Calculations on the etch step (*Si)Si(OH)3 + H2O(g) → *SiH + Si(OH)4(g) (H2O breaking the last Si-Si back bond; once the site has reacted with 2 H2O) on Si(100)-(2×1):H with one H on each dimer atom (1.18 nm² cell) with r²SCAN+rVV10 (remark: this method missed its lab check on barriers; a higher saddle may lie on the way) yield a ΔE‡ relative to the adsorbed state of 1.38 eV, an energy of the TS referenced to the separated reactants of 0.91 eV and an E_a,rev (from the adsorbed products) of 2.40 eV.